Computed values

Crystal	Symmetry	System	Theory	Shortest distance between the two In atoms [Å]
monoclinic Ag9Cu9Al16In2	No. 8	far pair	r2SCAN	5.132
triclinic As14In2Te19	No. 1	middle pair	rVV10	4.317
triclinic InSn5Ge6Si4	No. 1	far pair	r2SCAN	5.361
La6In2Au10Ag3Ga9	P2	far pair	PBEsol	6.214